DFT results

formula, space group, system, functional, "minimum of the magnetic-ion character at the VBM and at the CBM (DMFT, 0 if gapless or if the gap is set by a wide band) [%]"
tetragonal AlNi₈, I4/mmm, "double counting: fixed, kelvin: 600", r²SCAN+DMFT at 600 K with a fixed double counting, 0.00